At the r²SCAN+rVV10 level, KPtGe2 (R-3m, #166) shows a calculated band gap of 0.00 eV.

According to DD-r²SCANH with spin-orbit coupling, LiCu2VO4 (Pc, #7) has a calculated band gap of 2.31 eV.

At the r²SCAN+rVV10 level, MgSn2F6 (P3m1, #156) shows a calculated band gap of 4.37 eV.

According to r2SCAN, NbNiB (Pnma) has a calculated band gap of 0.00 eV.

According to r²SCAN+D4, aluminium chloride (P21/c, #14) has a calculated band gap of 5.74 eV.

According to r2SCAN, CaRuGeH (P4/nmm, #129) has a calculated band gap of 0.00 eV.

According to PBE, Cs2Hg3Sn2 (P-43m, #215) has a calculated band gap of 0.00 eV.

At the r²SCAN+U+rVV10 level, MnTi2Cl6 (P-3m1, #164) shows a calculated band gap of 2.06 eV.

According to HSE06, Mg2RuH6 (Fm-3m, #225) has a calculated band gap of 4.53 eV.

According to r2SCAN, Ba2ThO4 (C2/m) has a calculated band gap of 3.54 eV.

According to HSE06, Fr2KYCl6 (Fm-3m, #225) has a calculated band gap of 6.22 eV.

According to r²SCANh, B5C2N5 (Amm2, #38) has a calculated band gap of 2.44 eV.

At the HSE06 level, KBiO2 (Fdd2, #43) shows a calculated band gap of 3.63 eV.

According to HSE06, LiCaP (Pnma, #62) has a calculated band gap of 2.03 eV.

According to HSE06, LaCdAs2 (P21/m) has a calculated band gap of 0.00 eV.

At the HSE06 level, Rb2SbCl6 (P4/mmm) shows a calculated band gap of 0.19 eV.

At the HSE06 level, Li2MgCl4 (I-42m, #121) shows a calculated band gap of 6.98 eV.

According to HSE06, RbLiO (Pnma, #62) has a calculated band gap of 3.80 eV.

According to HSE06, LiCoS2 (P-3m1, #164) has a calculated band gap of 1.79 eV.

At the r2SCAN level, KZn(BH4)3 (R3) shows a calculated band gap of 6.55 eV.

According to r²SCAN+rVV10, strontium subnitride (P-3m1, #164) has a calculated band gap of 0.00 eV.

According to DD-r²SCANH with spin-orbit coupling, KAlICl3 (Pna21, #33) has a calculated band gap of 7.54 eV.

At the HSE06 level, Sr2HgPb (Fm-3m, #225) shows a calculated band gap of 0.30 eV.

At the r2SCAN level, Mg2MnGe2 (Cmcm, #63) shows a calculated band gap of 0.00 eV.

According to r2SCAN, CoTaTe2 (P21/c, #14) has a calculated band gap of 0.00 eV.

At the HSE06 level, Li3Ta2S4Cl (R-3m, #166) shows a calculated band gap of 1.46 eV.

According to HSE06, tetragonal LiErO2 (remark: 4f levels left out) has a calculated band gap of 6.03 eV.

At the r2SCAN level, U2Pt2In (P4/mbm, #127) (no spin) shows a calculated band gap of 0.00 eV. Measurements on U2Pt2In (U3Si2 type, P4/mbm) find a band gap of 0 eV (a metal, no gap).

According to HSE06, Ba2RhNbO6 (Cmcm, #63) has a calculated band gap of 1.68 eV.

At the PBE level, Sr2CoH5 (P4/nmm, #129) shows a calculated band gap of 0.31 eV.

According to DD-r²SCANH with spin-orbit coupling, TlPaF6 (R-3m, #166) has a calculated band gap of 8.23 eV.

At the PBE level, MnH2BO3(OH) (P21, #4) shows a calculated band gap of 2.41 eV.